Simulation summary

compound  space group  case  experiment  functional  remark  calculated band gap [eV]
bridgmanite (magnesium metasilicate)  #62  -  MgSiO3 (enstatite, Pbca): band gap 8.8 eV (300 K, normal-incidence specular reflectance)  GGA-PBEsol  -  5.78
CuBTeSe  #9  -  -  PBE0  -  2.60
KScO$_{2}$  #194  using the RbScO$_{2}$ cell parameters  -  GGA-PBEsol  -  3.62
CoCrN$_{2}$  #186  -  -  MS-PBEl  -  0.00
YRu2GeAs  I4mm  -  -  HSE03  -  0.00
ZnReO$_{3}$  #148  using the ZnMnO$_{3}$ cell parameters  -  GW (G0W0 from r2SCAN)  -  0.47
GaAl$_{7}$N$_{8}$  #156  -  -  SCAN  -  4.07
HfTaCSb  #187  -  -  HSE03+SOC  -  0.00
NiAs-type niobium monosulfide  #194  biaxial ε$_{∥}$ = -1.5%, (10-10) plane  -  GGA-PBEsol  -  0.00
Ge  P43212  -  -  HSE  -  0.97
ScIn2N3  P-3m1  -2.25% biaxial strain in the (0001) plane, other dimensions held  -  HSE  -  2.47
Mg$_{2}$Zn$_{2}$TeS$_{3}$  #8  -  -  HSE  -  2.15
InGaBP$_{3}$  #186  (0001) plane strained biaxially by -3%, remaining dimensions unchanged  -  sX-LDA  doubtful: the gap is so narrow that the bands may be crossed or inverted  0.11
VNi$_{2}$Pd  #123  -  -  DFT-LDA  -  0.00
MgSn$_{2}$S$_{3}$  #164  -  -  HSE  -  0.24
Sr$_{6}$Pb$_{2}$SO  #225  -  -  HSE  -  0.29